InGaZnO₄ in the amorphous state, O atom (bonded to 1 In, 1 Ga and 1 Zn; 3.22 Å from the defect) at an O vacancy holding one H (charge -1; as H on metal; the missing O was bonded to 3 In; nearest metals In at 1.9 Å, In at 2.0 Å, In at 2.2 Å, Zn at 3.0 Å and In at 3.1 Å); r²SCAN (remark: not checked against measurements; a learned potential made the glass; it may ionize in a larger cell; metals trap two of the electrons, and in HSE06 such forms are almost never as stable as charge +1; without the cell's charged background, about 0.2 eV higher per unit of positive charge; with the core hole its sign may differ); ΔEB(O 1s, initial state) with respect to the pristine-film O average -0.02 eV; initial-state contribution to the O 1s binding energy shift, referenced to the same atom with no defect present -0.02 eV